{"formula": "InGa2AlAs4", "sg": "#156", "xc": "LDA", "heat of formation [eV atom⁻¹]": -0.31}
{"formula": "SnSi5C6", "sg": "#25", "xc": "r²SCAN", "mean atomic volume [Å3/atom]": 11.2}
{"formula": "PbHg2MgTe4", "sg": "#82", "xc": "MACE-MPA-0 (machine-learned potential)", "heat of formation [eV atom⁻¹]": -0.34}
{"formula": "La2O3", "sg": "#62", "observed": "La2O3 (phase not stated): static permittivity = 30 (gate dielectric material)", "xc": "r2SCAN+D3(BJ)-ATM", "εs": 37.1}